Calculations on Sc2Mo3O12 [Ia-3d] with hybrid DFT (HSE06) yield a theoretical lowest direct bandgap of 5.11 eV and a theoretical energy gap including spin-orbit interaction of 5.05 eV. Calculations on the (010) surface of KBa14GdSc16O40 [Pm] with DFT (r2SCAN) yield a surface formation energy of 1.0 J m-2.